Simulation summary

Mg3BN3 in P4/mmm was studied in PET-OMAD-S (machine-learned potential), where its shear modulus (Hill average) equals 61.58 GPa, its Young's modulus (Hill average) equals 157.9 GPa, its elastic constant C11 equals 261.5 GPa, its elastic constant C12 equals 33.25 GPa, its elastic constant C13 equals 58.98 GPa and its elastic constant C33 equals 263.9 GPa.

Within PET-OMat-S (machine-learned potential), tetragonal BaRhCoP2 in I-4m2 is found to have a shear modulus (Hill average) of 31.65 GPa, a Young's modulus (Hill average) of 82.93 GPa, an elastic constant C11 of 128.8 GPa, an elastic constant C12 of 29.60 GPa, an elastic constant C13 of 62.45 GPa and an elastic constant C33 of 89.67 GPa.

Within PET-OMAD-S (machine-learned potential), monoclinic InGa2AlP3Sb in Cm is found to have a shear modulus (Hill average) of 33.91 GPa, a Young's modulus (Hill average) of 87.02 GPa, a highest zone-centre vibration of the computed cell of 387.2 cm⁻¹, an energy of mixing from In3AlP3Sb and Ga3AlP3Sb in the R3m structure of 11.34 meV/atom, a Poisson's ratio (Hill average) of 0.283 and a Vickers hardness (empirical estimate) of 5.121 GPa.

Within PET-OMAD-S (machine-learned potential), orthorhombic AlB2N3 in Imm2 is found to have a shear modulus (Hill average) of 205.1 GPa, a Young's modulus (Hill average) of 497.1 GPa, a Poisson's ratio (Hill average) of 0.212, a Vickers hardness (empirical estimate) of 30.98 GPa, a longitudinal speed of sound in a polycrystal of 12.74 km/s and a transverse speed of sound in a polycrystal of 7.704 km/s.

orthorhombic BaCaAu4Si4 in Cmmm was studied in SevenNet-0 (machine-learned potential), where its shear modulus (Hill average) equals 17.44 GPa, its Young's modulus (Hill average) equals 48.88 GPa, its highest zone-centre vibration of the computed cell equals 376.1 cm⁻¹, its energy of mixing from CaAu2Si2 and BaAu2Si2 in the I4/mmm structure equals 9.776 meV/atom, its Poisson's ratio (Hill average) equals 0.402 and its longitudinal speed of sound in a polycrystal equals 3.500 km/s.

Within PET-MAD-S 1.6 (machine-learned potential), tetragonal CsAlTe2 in I4/mcm is found to have a shear modulus (Hill average) of 10.99 GPa, a Young's modulus (Hill average) of 27.61 GPa, an elastic constant C11 of 29.79 GPa, an elastic constant C12 of 12.30 GPa, an elastic constant C13 of 7.31 GPa and an elastic constant C33 of 61.43 GPa.

orthorhombic silica in C222_1 was studied in r²SCAN, where its shear modulus (Hill average) equals 27.67 GPa, its Young's modulus (Hill average) equals 56.90 GPa, its Poisson's ratio (Hill average) equals 0.028, its longitudinal speed of sound in a polycrystal equals 5.061 km/s and its transverse speed of sound in a polycrystal equals 3.526 km/s. Measurements on SiO2 (amorphous) find a shear modulus of 31.3 GPa (293 K) and a Poisson's ratio of 0.17. Measurements on SiO2 (amorphous, fused quartz) find a transverse speed of sound of 3.764 km/s. Measurements on SiO2 (amorphous, fused silica) find a Young's modulus of 72 GPa (298 K). Measurements on SiO2 (quartz, P3121) find a longitudinal speed of sound of 6.06 km/s (average for zero-porosity isotropic aggregate).

Rb2CaF4 in I4/mmm was studied in PET-MAD-S 1.6 (machine-learned potential), where its shear modulus (Hill average) equals 20.67 GPa, its Young's modulus (Hill average) equals 53.13 GPa, its elastic constant C11 equals 91.88 GPa, its elastic constant C12 equals 12.16 GPa, its elastic constant C13 equals 20.71 GPa and its elastic constant C33 equals 79.78 GPa.

Within SevenNet-l3i5 (machine-learned potential), monoclinic ordered LaSn0.25Ge0.75 in Cm is found to have a shear modulus (Hill average) of 21.20 GPa, a Young's modulus (Hill average) of 56.47 GPa, a highest zone-centre vibration of the computed cell of 150.5 cm⁻¹, an energy of mixing from LaSn and LaGe in the Cmcm structure of 20.82 meV/atom, a Poisson's ratio (Hill average) of 0.332 and a longitudinal speed of sound in a polycrystal of 3.602 km/s.

hexagonal Ag5Sn in P-62m was studied in PET-OMAD-S (machine-learned potential), where its shear modulus (Hill average) equals 20.22 GPa, its Young's modulus (Hill average) equals 56.92 GPa, its elastic constant C11 equals 126.7 GPa, its elastic constant C12 equals 100.9 GPa, its elastic constant C13 equals 78.95 GPa and its elastic constant C33 equals 152.1 GPa.

tetragonal AgTl3P2Se2 in P-4m2 was studied in GGA-PBEsol, where its shear modulus (Hill average) equals 17.21 GPa, its Young's modulus (Hill average) equals 46.47 GPa, its elastic constant C11 equals 79.25 GPa, its elastic constant C12 equals 31.29 GPa, its elastic constant C13 equals 44.76 GPa and its elastic constant C33 equals 65.13 GPa.

Within PET-MAD-S 1.6 (machine-learned potential), triclinic Zn3CdAs4P4 in P1 is found to have a shear modulus (Hill average) of 28.78 GPa, a Young's modulus (Hill average) of 71.93 GPa, a highest zone-centre vibration of the computed cell of 368.5 cm⁻¹, an energy of mixing from CdAsP and ZnAsP in the I212121 structure of 7.733 meV/atom, a Poisson's ratio (Hill average) of 0.250 and a longitudinal speed of sound in a polycrystal of 4.234 km/s.

Within PET-OMAD-S (machine-learned potential), rhombohedral Pb3CdSe2Te2 in R-3m is found to have a shear modulus (Hill average) of 24.26 GPa, a Young's modulus (Hill average) of 62.50 GPa, an elastic constant C11 of 74.62 GPa, an elastic constant C12 of 36.67 GPa, an elastic constant C13 of 35.59 GPa and an elastic constant C33 of 77.42 GPa.

rhombohedral Ga4AlN2P3 in R3m was studied in PET-MAD-S 1.6 (machine-learned potential), where its shear modulus (Hill average) equals 59.24 GPa, its Young's modulus (Hill average) equals 149.8 GPa, its elastic constant C11 equals 182.3 GPa, its elastic constant C12 equals 63.04 GPa, its elastic constant C13 equals 57.64 GPa and its elastic constant C33 equals 239.1 GPa.

tetragonal SrCuBiF in P4/nmm was studied in PET-MAD-S 1.6 (machine-learned potential), where its shear modulus (Hill average) equals 18.42 GPa, its Young's modulus (Hill average) equals 49.42 GPa, its elastic constant C11 equals 71.95 GPa, its elastic constant C12 equals 51.26 GPa, its elastic constant C13 equals 43.51 GPa and its elastic constant C33 equals 56.46 GPa.

Within PET-OMat-S (machine-learned potential), tetragonal ZrAlN2 in I4_1/amd is found to have a shear modulus (Hill average) of 142.4 GPa, a Young's modulus (Hill average) of 356.1 GPa, an elastic constant C11 of 430.8 GPa, an elastic constant C12 of 129.4 GPa, an elastic constant C13 of 126.4 GPa and an elastic constant C33 of 525.5 GPa.